First-principles data

- LiPt (P-6m2): PET-OMAD-S (machine-learned potential) (remark: without LO-TO splitting) maximum zone-center phonon frequency (no LO-TO splitting) 444 cm-1
- TaSiC2 (P-4m2): PET-OMAD-S (machine-learned potential) (remark: without LO-TO splitting) maximum zone-center phonon frequency (no LO-TO splitting) 780 cm-1